First-principles data

Compound & Space group & Case & Method & Remark & Atomic volume [Å³ per atom] \\
\hline
MoAu$_{5}$ & Cmmm, #65 & - & r²SCAN & not the ground state & 17.6 \\
Hf$_{3}$PtSe$_{8}$ & P1, #1 & -3% biaxial strain in the (001) plane & r2SCAN+D3(BJ) & - & 23.4 \\